First-principles data

We ran the study of a defect (r2SCAN, against HSE06's band edges) on F in an interstitial position in Sc2O3 (R-3c) and found that its formation energy of the defect with the Fermi level at mid-gap, under growth conditions that favour it is 1.57 eV and its E_f(F_i) at EF = E_VBM + Eg/2 with μ_F at its elemental value is -1.66 eV. We ran the study of a defect (r2SCAN, against HSE06's band edges) on H in an interstitial position in Cu3Cd2Zn2GaAl2Te8Se2 (C2) and found that its formation energy of the defect with the Fermi level at mid-gap, under growth conditions that favour it is 1.94 eV.